crystal, symmetry, case, method, result
HfRhGe, Pnma, -, vdW-DF2, "near-Fermi-level density of states (DOS, window half-width ≈ 0.4 eV) 0.627 states/eV per atom"
LaVNO, P4/mmm, -, WC, "near-Fermi-level density of states (DOS, window half-width ≈ 0.4 eV) 0.517 states/eV per atom; largest atomic spin magnetic moment 2.576 Bohr magnetons"
Ca2Rh, Pnma, -, HISS, "near-Fermi-level density of states (DOS, window half-width ≈ 0.4 eV) 0.381 states/eV per atom; total-energy difference E − E_Fm-3m -64.31 meV atom⁻¹"
ordered Hf2.5Zr0.5Se4, P1, +1% uniaxial strain parallel to [001], HSE06, "near-Fermi-level density of states (DOS, window half-width ≈ 0.4 eV) 0.345 states/eV per atom"
Ni4CuSe8, F-43m, -, AM05, "near-Fermi-level density of states (DOS, window half-width ≈ 0.4 eV) 0.603 states/eV per atom"
Ag5In2, Cccm, -, WC, "near-Fermi-level density of states (DOS, window half-width ≈ 0.4 eV) 0.315 states/eV per atom"
TaV3B4, Cm, Imm2 order, LDA, "near-Fermi-level density of states (DOS, window half-width ≈ 0.4 eV) 0.314 states/eV per atom"
Y3Co7Pd2, R-3m, -, BEEF-vdW, "near-Fermi-level density of states (DOS, window half-width ≈ 0.4 eV) 1.128 states/eV per atom; spin polarization ratio near the Fermi energy -59.98 %; largest atomic spin magnetic moment 1.338 Bohr magnetons"
Sc6Bi2SbTe3, C2/m, -1.5% (001) biaxial strain, LDA, "near-Fermi-level density of states (DOS, window half-width ≈ 0.4 eV) 0.569 states/eV per atom"
Si3NbHf2N6, P3m1, -, r²SCAN, "near-Fermi-level density of states (DOS, window half-width ≈ 0.4 eV) 0.223 states/eV per atom"
Hf2Ta2S5Se3, P3m1, -, r²SCAN, "near-Fermi-level density of states (DOS, window half-width ≈ 0.4 eV) 0.333 states/eV per atom"
Zr4S6SeTe, P3m1, -, rev-vdW-DF2, "near-Fermi-level density of states (DOS, window half-width ≈ 0.4 eV) 0.230 states/eV per atom"